Calculated properties

Ge at the Σ5 (210)[001] symmetric tilt grain boundary in bcc Mo, substituting on the most open Mo site, one solute atom per 0.89 nm²; r2SCAN meta-GGA (remark: this method missed its lab check); segregation energy from a substitutional site in bulk Mo (negative if bound): 0.01 eV